Computed values

We ran DFT-PBEsol on the band of the O-H stretch of OH bonded to Hf (one mode per cell) at the reacting site before the step O-H* + SiH3(NSi2H6) → O-SiH3* + disilazane on hydroxylated (1̄11) surface of monoclinic HfO₂ with 2.3 terminal OH/nm² and 2.3 bridging OH/nm² (1.3 nm² surface cell) (remark: such values missed their lab check in r2SCAN+rVV10) and found that its ω_harm is 3704 1/cm.
When the (N_O–C_N) defect complex in sinoite (disilicon dinitride oxide) (charge +2, C1 symmetry, local vibrational mode: the 2nd highest of 2, mainly a stretch of Si-N, in a phonon gap) is calculated with DFT-r2SCAN (remark: its lab check passed, but had no case like this; may lie within the host's longitudinal optical band), the harmonic vibrational wavenumber is 811 1/cm, the harmonic vibrational frequency with the defect's ¹⁴N replaced by ¹⁵N is 798 1/cm, the harmonic wavenumber ν̃ with the defect's carbon-12 atom replaced by carbon-13 is 809 1/cm and the harmonic wavenumber for ²⁸Si → ³⁰Si substitution at a site 1.77 Å from the N atom of the defect is 805 1/cm.